Crystal; Space group; System; Functional; Remark; Result
clean Ge(100)-p(2×2) surface with asymmetric dimers; -; B atom (bonded to 3 Cl, and to Ge of the surface) of intact adsorbed BCl3, coverage 0.78 per nm²; r²SCAN on r²SCAN+rVV10 geometries; "partly dissociated, with a bond stretched by over 18%; at best metastable, as a reacted form is lower"; Bader effective charge of boron in the ground state 1.40 e
Mo2C; Pbcn; B migration by the interstitial mechanism, at the highest saddle for diffusion within the (010) plane, B next to 1 C, host C displaced off the lattice sites; r2SCAN; -; "QTAIM atomic charge q(B) -0.42 e; QTAIM atomic basin volume of B 7.6 Å³"